First-principles data

r²SCAN predicts that HfZnIn2 (P4/mmm) (remark: without LO-TO splitting) has a highest optical phonon frequency at Γ of 178 1/cm.
SevenNet-l3i5 (machine-learned potential) gives TiPt2Ga (P6_3/mmc, no. 194) a lowest zone-center optical phonon frequency (negative if imaginary) of 32.93 1/cm.
LDA gives AgTeF6 (Fm-3m, no. 225) a ΔEf of -1.82 eV atom⁻¹.
HSE predicts that La2PdIrIn4 (Amm2, no. 38) has a ΔEf of -0.77 eV atom⁻¹.